Computed values

| Crystal | Space group | Theory | Result |
|---|---|---|---|
| Ba2CePaP4 | P2/m | r2SCAN+rVV10 | plasma frequency 1.02 eV; rms Fermi velocity 1.44 ×10⁵ m/s; resistivity times mean free path 108 ×10⁻¹⁶ Ω m²; lowest plasma frequency 0.95 eV; highest plasma frequency 1.07 eV; resistivity times mean free path along best axis 95.2 ×10⁻¹⁶ Ω m² |
| monoclinic copper platinum fluoride CuPtF6 | Cc | HSE06 | sizes of the largest moments within atomic spheres (Cu) 0.84 μB |
| IrGa3 | P42/mnm | r2SCAN | computed band gap 0.19 eV |
| monoclinic Ti3NbFe intermetallic | C2/m | r2SCAN | net magnetic moment 0.04 μB per atom |